First-principles data

compound	case	theory	remark	Co-Cl distance in the transition state (breaking bond) [Å]	magnitude of the transition state's imaginary frequency (rigid slab) [cm-1]	net Bader charge on the adsorbate in the transition state [e]	zero-point correction to the forward barrier [eV]
the reaction CoCl2* → CoCl* + Cl* on Al/Co-terminated CoAl(110) precovered with 17.6 Co per nm²	0.91 nm² cell	rev-vdW-DF2	the barrier may be too high, as the path starts above the reactants' lowest state	2.59	55	-0.74	-0.02